First-principles data

An ordered monolayer of the phosphonic acid C2H7O3P (R-PO(OH)2 → RPO3H* + H*, R = ethyl, H* on a surface anion) on bare wurtzite ZnO(10-10) (3.98 molecules per nm², 2 per cell) was studied in rev-vdW-DF2 (remark: this kind of calculation missed its lab check; a proton has passed between the heads, so the equation gives their average form), where its monolayer height, measured from the uncoated surface's highest atom to the molecules' highest atom with H omitted equals 4.8 Å.
An ordered monolayer of the phosphonic acid C11H26NO3P (R-PO(OH)2 → RPO3H* + ½ H2, R = 11-aminoundecyl) on clean cobalt (0001) surface (packing density 3.81 molecules/nm², 1 per supercell) was studied in rev-vdW-DF2 (remark: this kind of calculation missed its lab check), where its monolayer height, measured from the uncoated surface's highest atom to the molecules' highest atom with H omitted equals 12.4 Å.
Within rev-vdW-DF2, an ordered monolayer of the phosphonic acid C10H6F17O3P (R-PO(OH)2 → RPO3* + H2, R = 1H,1H,2H,2H-perfluorodecyl) on bare NiAl(110) (2.47 molecules per nm², 2 per cell) (remark: this kind of calculation missed its lab check) is found to have a monolayer height, measured from the uncoated surface's highest atom to the molecules' highest atom with H omitted of 12.1 Å.
An ordered monolayer of the phosphonic acid C18H39O3P (R-PO(OH)2 → RPO3H* + ½ H2, R = octadecyl) on clean palladium (111) surface (packing density 5.09 molecules/nm², 1 per supercell) was studied in rev-vdW-DF2 (remark: this kind of calculation missed its lab check; r2SCAN+rVV10's magnetism here may be an artefact), where its monolayer height, measured from the uncoated surface's highest atom to the molecules' highest atom with H omitted equals 22.7 Å.
Within rev-vdW-DF2, an ordered monolayer of the phosphonic acid C12H27O3P (R-PO(OH)2 → RPO3H* + H*, R = dodecyl, H* on a surface anion) on clean rutile SnO2 (110) surface (packing density 4.66 molecules/nm², 2 per supercell) (remark: this kind of calculation missed its lab check; sensitive to the slab's thickness; not every molecule is bonded to the surface) is found to have a monolayer height, measured from the uncoated surface's highest atom to the molecules' highest atom with H omitted of 14.7 Å.
Within rev-vdW-DF2, an ordered monolayer of the amine C18H39N (R-NH2 → RNH2*, R = octadecyl) on bare RuO2(110) (2.55 molecules per nm², 1 per cell) (remark: this kind of calculation missed its lab check; r2SCAN+rVV10's magnetism here may be an artefact; without spin, though the layer may be magnetic) is found to have a monolayer height, measured from the uncoated surface's highest atom to the molecules' highest atom with H omitted of 10.9 Å.
Within rev-vdW-DF2, an ordered monolayer of the alkene C12H7F17 (C-H* + R-CH=CH2 → C-CH2CH2R*, R = 1H,1H,2H,2H-perfluorodecyl) on H-terminated diamond(111), with one H on each top C atom (packing density 3.04 molecules/nm², 1 per supercell) (remark: this kind of calculation missed its lab check) is found to have a monolayer height, measured from the uncoated surface's highest atom to the molecules' highest atom with H omitted of 12.6 Å.
An ordered monolayer of the thiol C8H18S (R-SH → RS* + ½ H2, R = octyl) on clean copper (110) surface (packing density 3.72 molecules/nm², 1 per supercell) was studied in rev-vdW-DF2 (remark: this kind of calculation missed its lab check; without the metal adatoms that real thiolates bind), where its monolayer height, measured from the uncoated surface's highest atom to the molecules' highest atom with H omitted equals 8.4 Å.
An ordered monolayer of the alcohol C8H18O (R-OH → RO* + H*, R = octyl, H* on a surface anion) on bare rutile GeO2(110) (2.8 molecules per nm², 1 per cell) was studied in rev-vdW-DF2 (remark: this kind of calculation missed its lab check; sensitive to the slab's thickness), where its monolayer height, measured from the uncoated surface's highest atom to the molecules' highest atom with H omitted equals 5.9 Å.
Within rev-vdW-DF2, an ordered monolayer of the amine C6H7N (R-NH2 → RNH2*, R = phenyl) on Ta-terminated (0001) face of θ-TaN (packing density 3.84 molecules/nm², 2 per supercell) (remark: this kind of calculation missed its lab check; a ring has leant over, and binds through its carbons) is found to have a monolayer height, measured from the uncoated surface's highest atom to the molecules' highest atom with H omitted of 4.3 Å.
Within rev-vdW-DF2, an ordered monolayer of the alkyne C20H38 (R-C≡CH → RCC* + ½ H2, R = octadecyl) on bare Al(111) (4.84 molecules per nm², 1 per cell) (remark: this kind of calculation missed its lab check) is found to have a monolayer height, measured from the uncoated surface's highest atom to the molecules' highest atom with H omitted of 21.3 Å.
Within rev-vdW-DF2, an ordered monolayer of the phosphonic acid C6H7O3P (R-PO(OH)2 → RPO3H* + ½ H2, R = phenyl) on clean ZrN(100) surface (packing density 3.82 molecules/nm², 2 per supercell) (remark: this kind of calculation missed its lab check) is found to have a monolayer height, measured from the uncoated surface's highest atom to the molecules' highest atom with H omitted of 6.8 Å.